Calculated properties

Q: What does PBE give for the (101̄1) surface plane of Al₄Co (R3̄m) (7.3-Å-thick slab)?
A: The density of states within about 0.2 eV of the Fermi level is 0.618 states/eV per atom, the spin polarisation near the Fermi level is -8.74 % and the largest spin moment on one atom is 0.749 μB.

Task: estimate the LDA result for a free-standing 2D crystal of Pt₂S₂SeTe (P3m1) (number of layers: 2) (remark: doubtful).
Answer: density of states within about 0.2 eV of the Fermi level 0.179 states/eV per atom

Q: What does r2SCAN give for the (0 1 0) surface plane of PdPtSi₂ (Pmn2₁) (16.7-Å-thick slab)?
A: The density of states within about 0.2 eV of the Fermi level is 0.342 states/eV per atom.

Q: What does PBEsol give for the (1 1 0) surface plane of SnFe₃ (Fm3̄m) (4.2-Å-thick slab)?
A: The density of states within about 0.2 eV of the Fermi level is 0.896 states/eV per atom, the spin polarisation near the Fermi level is -27.39 % and the largest spin moment on one atom is 2.412 μB.